Crystal & Space group & System & Functional & Remark & Result \\
\hline
rupture of the Al–O linkage of Al(OH)$_2$(H$_2$O)-OAl(OH)$_2$(H$_2$O) (a molecular model of Al$_2$O$_3$) in water on attack by HO$_2$⁻ (whose O–O linkage stays intact) & - & 1 M etchant, 3 more waters treated explicitly, bond from the metal to the incoming group forms first & LC-ωPBE-D3(BJ)/SMD//B3LYP-D4 & this method missed its lab check; the change with temperature is unreliable; the metal has fewer neighbors than in many solids, so may react far more easily than its film; the metal may hold too few waters; ωB97M-V's barriers on metals are below measured ones; forms with a further bridge, which can be much lower, were left out & lg(k/s⁻¹) per bond from Eyring theory at 80 °C and c(etchant) = 1 mol/L 6.3 \\
surface reaction N$_2$O_ads → NO_ads + N_ads on Mo(110) with 10.7 × 10¹⁴ cm⁻² of preadsorbed O & - & lateral cell area: 1.12 nm² & harmonic transition-state theory on rev-vdW-DF2 & this method missed its lab check on clean surfaces' barriers; the layer rearranges into a higher form than its reference, and a lower one may exist; the layer has a lower arrangement that the search missed; the barrier may be far too high, as the path may not begin at the reactant's lowest pose; the barrier may be far too high, as the top wasn't joined to the reactant; no saddle, as the path falls straight to the products & log10 k$_b$ (s⁻¹ per site, unit coverages) at 300 °C -13.0 \\
4H-carborundum & P6$_3$mc, #186 & S–N defect pair (S$_{C}$–N$_{i}$), 4H polytype, charge 0, spin 1/2, on the hexagonal site of C, about C1 symmetry, nucleus: C with 4 Si at 1.86 to 1.90 Å, 1.86 Å from the atom with the most spin & hybrid DFT (HSE06) & this charge is never the stable one; rough, as it's sensitive to the k-mesh & carbon-13 contact hyperfine coupling 27.2 MHz; b(¹³C) (where A∥ = a + 2b) 2.03 MHz \\
SiO$_2$/Si$_3$N$_4$ & - & Si atom (bonded to 2 O at 1.68 to 1.69 Å, 1 N at 1.71 Å and 1 Si at 2.36 Å; 1.4 Å from the defect's centre; 0.3 Å into the amorphous SiO2 from the interface) at an O vacancy (charge -2; 0.4 Å into the amorphous SiO2 from the interface) in a stack & HSE06 ΔSCF & atoms' shifts narrowly missed their lab check; one small model of the interface; the carrier is trapped on other atoms nearby; the frozen core made Si's shifts 12% too large in test molecules; includes this model's interface dipole & ΔBE(Si 2p) vs. the interior mean of defect-free amorphous Si$_3$N$_4$ -1.88 eV \\